Formula & System & Theory & ¹³C hyperfine A-tensor eigenvalue closest to zero [MHz] & Principal ¹³C hyperfine coupling constant of intermediate magnitude [MHz] & ¹³C hyperfine tensor eigenvalue with the largest absolute value [MHz] & Core spin-polarisation contribution to the ¹³C Fermi contact term [MHz] \\
\hline
4H-SiC & oxygen at the carbon position adjacent to a carbon-on-silicon antisite, 4H polytype, charge +1, spin 1/2, on the hexagonal site of C and the quasi-cubic site of Si, about Cs symmetry, nucleus: C with 1 C at 1.56 Å and 3 Si at 1.91 to 1.95 Å, 1.56 Å from the atom with the most spin, mean of 3 alike & HSE06 & -17.9 & -23.2 & -25.3 & 0.51 \\